{"formula": "NiPdV4", "sg": "Cmmm, orthorhombic", "xc": "hybrid DFT (HSE06)", "heat of formation [eV per atom]": -0.16}
{"formula": "CsRbTe2", "sg": "Pmc21", "case": "-2% biaxial strain in the (001) plane", "xc": "PET-OMat-S+D3(BJ) (machine-learned potential)", "cell volume per atom [Å³/atom]": 40.3}
{"formula": "Cl2GaO2Tl", "sg": "C2/c, monoclinic", "xc": "r2SCAN+D4", "highest Γ-point phonon frequency of the simulation cell [cm-1]": 687.9, "ΔH_mix relative to TlOCl (Pmmn) and GaOCl (Pmmn) [meV per atom]": 16.88}
{"formula": "TiWZn4", "sg": "F-43m, cubic", "xc": "MACE-MPA-0 (machine-learned potential)", "lowest ω_opt(Γ) (< 0 if imaginary) [cm-1]": 80.96}